DFT results

Within vdW-DF3-opt2, Bi3IrS3 (R3) is found to have a net spin moment of 0.00 Bohr magnetons per atom.

CrSiO2F2 (Cmcm) was studied in a learned potential, which relaxed it where DFT didn't, where its V (MLIP-relaxed) equals 12.69 Å3/atom, its MLFF formation energy at the MLFF-optimized geometry equals -2.871 eV per atom and its energy above hull after MLIP-only relaxation equals 56 meV atom⁻¹.

Within r2SCAN, BaCdSn (P63/mmc) is found to have a crystal density of 5.92 g/cm3, a cohesive energy per atom of 2.79 eV per atom and a density of states at the Fermi level of 0.07 per eV per atom.

Within r2SCAN+U, Ba4MnNbO8 (Cmmm) is found to have a maximum local magnetic moment of 3.39 Bohr magnetons, a saturation magnetisation μ_0M_s of 0.00 T and an energy gain of the FM state over the most stable alternative spin configuration of -3 meV per magnetic atom.

Within HSE06, Pb2Bi4Sb2Te11 (R-3m) is found to have a calculated electronic band gap of 0.74 eV.

KLa2TaO6 (P21/c) was studied in r2SCAN, where its atomic volume equals 15.5 Å3/atom.

Within HSE06, Ba4PI4F (I222) is found to have a calculated direct band gap of 1.94 eV.

Within r2SCAN, Si2As2Te (Cmc21) is found to have a net spin moment of 0.00 Bohr magnetons per atom.

Within r2SCAN+U, Ni(VO)2(PO4)2 (P21/c) is found to have a crystal density of 3.77 g/cm3 and an E_hull (compound itself excluded from the hull) of -28 meV atom⁻¹.

CsRbPtCd (F-43m) was studied in r2SCAN, where its formation energy per atom equals 0.14 eV per atom.

Within r2SCAN, Re3OsN (P63mc) is found to have a ΔE for the lowest-energy site swap of two unlike atoms of -0.19 eV.

Within r2SCAN+U, BeAl2VO6 (P212121) is found to have a G of 143 GPa and a Young's modulus (Y) of 357 GPa.

Within r2SCAN, FeCoSi (P3m1) is found to have a net spin moment of 1.00 Bohr magnetons per atom.

Within r2SCAN, Li4CaAs2 (R-3m) is found to have a formation energy per atom of -0.99 eV per atom.

Within r2SCAN+rVV10, KLiS·3H2O (R3) is found to have an atomic volume of 12.0 Å3/atom.

Within PBE, NaCaP (P4/nmm) is found to have an atomic volume of 28.6 Å3/atom.

Cs2NaSb (P63/mmc) was studied in r2SCANh, where its calculated electronic band gap equals 1.20 eV.

Within HSE06, Pb2TiReO6 (P-1) is found to have a formation energy per atom of -1.78 eV per atom.

Within r2SCAN+U, CaNiO2Cl (Cmcm) is found to have a crystal density of 3.45 g/cm3.

Within HSE06, Cs3VO(CO3)(O2)2 (Cm) is found to have a calculated electronic band gap of 4.10 eV.

Cs3TeCl (P63/mmc) was studied in HSE06, where its calculated electronic band gap equals 2.96 eV.

Within r2SCAN+U, Li2FeO3 (P31) is found to have a formation energy per atom of -1.84 eV per atom.

Tl (Im-3m) was studied in r2SCAN, where its formation energy per atom equals 0.01 eV per atom.

NiRuSbO6 (P42nm) was studied in r2SCAN+U, where its atomic volume equals 10.8 Å3/atom.

Within r2SCAN, Sr3CoO5 (P63) is found to have a crystal density of 4.77 g/cm3, an E_hull (compound itself excluded from the hull) of 30 meV atom⁻¹ and a cohesive energy per atom of 5.13 eV per atom.

As measured, BiAlO3 (perovskite, R3c) has a density of 8.201 g/cm³ (from unit-cell volume). BiAlO3 (R3m) was studied in HSE06+D3, where its calculated direct band gap equals 4.11 eV, its bandgap calculated with spin–orbit coupling (SOC) equals 3.75 eV, its crystal density equals 8.74 g/cm3 and its E_hull (compound itself excluded from the hull) equals 20 meV atom⁻¹.

Within r2SCAN+U, BaMnCl5 (Pmmm) is found to have an atomic volume of 34.2 Å3/atom.

Li8Sb2O9 (C2/m) was studied in r2SCAN, where its crystal density equals 4.07 g/cm3, its E_hull (compound itself excluded from the hull) equals 23 meV atom⁻¹ and its cohesive energy per atom equals 4.29 eV per atom.

Li5CuO3 (P2/m) was studied in r2SCANh, where its calculated direct band gap equals 2.75 eV, its crystal density equals 2.98 g/cm3 and its E_hull (compound itself excluded from the hull) equals 96 meV atom⁻¹.

BiIrTe (P213) was studied in r2SCAN, where its atomic volume equals 23.6 Å3/atom.

Within r2SCAN, Ce2AuN2Br (P4/nmm) is found to have a G of 26 GPa and a Young's modulus (Y) of 64 GPa.

LaMn2NF4 (I41/a) was studied in r2SCAN+U, where its atomic volume equals 14.2 Å3/atom.